SiGe3O8 (P2, No. 3) was studied in PBEsol, where its highest zone-centre vibration of the computed cell equals 812.8 cm⁻¹ and its energy of mixing from GeO2 and SiO2 in the Pbcn structure equals 11.44 meV/atom.

Within sX-LDA, AlGa3In2P6 (P3m1, No. 156) is found to have a theoretical smallest direct gap of 1.225 eV.

Al3GaGd (I4mm, No. 107) was studied in PBEsol, where its lowest optical phonon at the zone centre (negative if imaginary) equals 99.54 cm⁻¹.

AlBaP2O8 (P-3m1, No. 164) was studied in PBEsol, where its theoretical band gap equals 0.00 eV.

Within r²SCAN, Ir3TaTi4 (I4/mmm, No. 139) is found to have a density of states within about 0.2 eV of the Fermi level of 0.408 states/eV per atom.

Nb5Fe (P4/mmm) (+1.6% biaxial strain in the (001) plane, other dimensions held) was studied in r²SCAN, where its lowest optical phonon at the zone centre (negative if imaginary) equals 61.35 cm⁻¹.

Within PBEsol, ZnCdS2 (P-4m2, No. 115) (at 1 GPa) is found to have a volume of 21.5 Å³/atom.

SnCdNaCsS4 (I-4, No. 82) was studied in PET-OMAD-S (machine-learned potential), where its elastic constant C44 equals 10.91 GPa, its Poisson's ratio (Hill average) equals 0.320, its longitudinal speed of sound in a polycrystal equals 3.297 km/s, its transverse speed of sound in a polycrystal equals 1.698 km/s and its elastic Debye temperature equals 186.0 K.